Simulation summary

Formula  Space group  Case  Method  Remark  Result
LiMoN2  R3m  -  DFT-PBE  -  density of states N(E) averaged over approximately EF ± 0.2 eV 0.635 states/eV per atom; average vF 2.955 10⁵ m/s
CdCl2 (cadmium chloride)  -  freestanding sheet  PET-OMAD-S (machine-learned potential)  -  mean 2D Young's modulus 26.90 N/m
Al2PAs  Pm  -  PET-OMat-S (machine-learned potential)  -  enthalpy of formation -0.55 eV/atom
BiInSb4Te9  -  freestanding sheet, strained -0.8% along both in-plane axes  DFT-PBEsol  doubtful  electron affinity 4.58 eV